At the DFT (r2SCAN) level, ordered TiGe<sub>0.5</sub>Si<sub>1.5</sub> [C2] shows a unit-cell parameter a of 4.840 Å, a length of lattice vector b of 8.333 Å, a c-axis lattice parameter of 4.926 Å, a density of 4.846 g/cm^3, a mean NN distance of 2.552 Å and a β angle of the conventional unit cell of 119.4 degrees. At the MACE-MPA-0 (machine-learned potential) level, Mn2VO4 [C2/m] (on the lattice of Zn2VO4) shows a lowest zone-centre optic mode frequency (negative when imaginary) of 79.51 cm⁻¹. At the DFT-PBEsol level, LaGeN2F [Cmcm] shows a mean clamped-ion dielectric constant of 5.630 and a long-wavelength refractive index n<sub>∞</sub> averaged over polarisation directions of 2.373. At the SevenNet-0 (machine-learned potential) level, Ga<sub>2</sub>In<sub>5</sub>P<sub>5</sub>As<sub>2</sub> [R3m] (at 3 GPa) shows a lowest zone-centre optic mode frequency (negative when imaginary) of 24.97 cm⁻¹. At the PET-MAD-S 1.6 (machine-learned potential) level, Au<sub>2</sub>SrBa<sub>4</sub>S<sub>7</sub>O [Cm] shows a lowest zone-centre optic mode frequency (negative when imaginary) of 37.11 cm⁻¹. According to MACE-MPA-0 (machine-learned potential), Au<sub>6</sub>Mg<sub>3</sub>Ca<sub>2</sub>Li [Cmmm] has a shear modulus (VRH average) of 21.59 GPa, an E<sub>VRH</sub> of 57.72 GPa, a highest Γ-point phonon frequency of the simulation cell of 257.2 cm⁻¹, a Voigt-Reuss-Hill Poisson ratio ν<sub>VRH</sub> of 0.337, an aggregate compressional wave velocity V<sub>P</sub> of 3.075 km s⁻¹ and a transverse acoustic velocity v<sub>T</sub> in polycrystalline form of 1.526 km s⁻¹. At the PBEsol+D3 level, Ga<sub>2</sub>InZnLa [Imm2] shows a volume per atom of 20.3 A^3/atom. At the vdW-DF-cx level, CuAu-ordered CuAlSe2 [P-4m2] (-1.6% uniaxial strain along [110]) shows a strain-induced change in total energy of 0.699 meV per atom and a uniaxial stress (tension positive) of -0.556 GPa. According to DFT (r2SCAN), GaWHf [Imma] has a density of 13.79 g/cm^3, a mean NN distance of 2.777 Å, a unit-cell parameter a of 5.245 Å, a length of lattice vector b of 5.282 Å, a c-axis lattice parameter of 7.509 Å and an average of the 6 shortest interatomic distances from the W site of 2.643 Å. According to hybrid DFT (HSE06), Pb<sub>3</sub>Co<sub>2</sub>Mn [Cmmm] has a lowest zone-centre optic mode frequency (negative when imaginary) of 50.33 cm⁻¹. At the DFT (r2SCAN) level, AlGaZn<sub>3</sub>O<sub>6</sub> [R3m] shows a volume per atom of 10.8 A^3/atom. At the DFT (r2SCAN) level, MgBa<sub>2</sub>H<sub>6</sub> [Fm-3m] shows a unit-cell parameter a of 8.089 Å, a density of 3.828 g/cm^3 and a mean NN distance of 2.130 Å. According to PET-OMat-S (machine-learned potential), Fe<sub>3</sub>YLa<sub>2</sub>Si<sub>6</sub> [C2/m] has a volume per atom of 17.6 A^3/atom. At the DFT (r2SCAN) level, Zn<sub>4</sub>PtAu<sub>2</sub> [R-3m] shows a DOS near E<sub>F</sub> (about ±0.2 eV) of 0.212 states/eV per atom. At the DFT (r2SCAN) level, Au<sub>5</sub>W [Cmmm] shows a lowest zone-centre optic mode frequency (negative when imaginary) of 53.27 cm⁻¹. At the DFT (LDA) level, AgCu [P4/nmm] shows a volume per atom of 13.5 A^3/atom. At the HISS level, Al<sub>4</sub>ScSb<sub>2</sub>P<sub>3</sub> [P1] (remark: doubtful: it includes the strain energy of another functional's geometry) shows a ΔE<sub>mix</sub> vs. I-4 ScAl<sub>4</sub>P<sub>5</sub> and I-4 ScAl<sub>4</sub>Sb<sub>5</sub> of 43.52 meV per atom. At the PET-OMat-S (machine-learned potential) level, CsCl-type RhIn [Pm-3m] (-1.6% biaxial strain in the (110) plane) (remark: without LO-TO splitting) shows a highest phonon wavenumber at q = 0 (without LO–TO splitting) of 188 cm⁻¹. At the PET-OMAD-S (machine-learned potential) level, β-MoSi<sub>2</sub> [P6<sub>2</sub>22] (+1.8% shear strain between [1-100] and [0001]) shows a strain-induced change in total energy of 1.650 meV per atom and a shear stress τ of 2.253 GPa. At the PET-MAD-S 1.6+D3(BJ) (machine-learned potential) level, ordered Cd<sub>0.25</sub>Hg<sub>0.25</sub>Zn<sub>0.5</sub>Se [Cm] (+1% uniaxial strain along [100]) shows a volume per atom of 25.5 A^3/atom. According to hybrid DFT (HSE06), ordered LiIn<sub>0.5</sub>Ga<sub>0.5</sub>Te<sub>2</sub> [I-4] has a highest Γ-point phonon frequency of the simulation cell of 321.5 cm⁻¹. According to hybrid DFT (HSE06), ordered Ta<sub>1.5</sub>Nb<sub>0.5</sub>Mn [Fmm2] (remark: doubtful: it relaxed to a cell whose proportions differ from the given one's by over 8%) has a DOS near E<sub>F</sub> (about ±0.4 eV) of 0.549 states/eV per atom, a highest Γ-point phonon frequency of the simulation cell of 364.3 cm⁻¹ and a ΔE<sub>mix</sub> vs. I4/mcm Nb<sub>2</sub>Mn and I4/mcm Ta<sub>2</sub>Mn of 240.8 meV per atom. According to revTPSS, Mg<sub>3</sub>ZnSr<sub>3</sub>Si<sub>2</sub> [P-62m] has a volume per atom of 25.7 A^3/atom. At the optB88-vdW level, WSeTe [C2/m] shows a calculated energy gap of 0.00 eV.